Compound	System	Theory	Remark	Harmonic wavenumber [cm-1]
α-cristobalite SiO2(101) with 4.9 single silanols per nm²	band of the antisymmetric C-H stretch of CH2 bonded to C and Zn (mixed with the antisymmetric C-H stretch of CH3 bonded to C; one mode per cell) at the reacting site after the step Hf-O-H* + ZnEt2 → Hf-O-ZnEt* + C2H6 (earlier: HfCl4 binds at O-H and loses Cl as HCl, then H2O replaces the grafted group's Cl with OH, releasing HCl (three times)), 1.6 nm² cell	rev-vdW-DF2	such values missed their lab check in r2SCAN+rVV10; the product may have lower forms	2979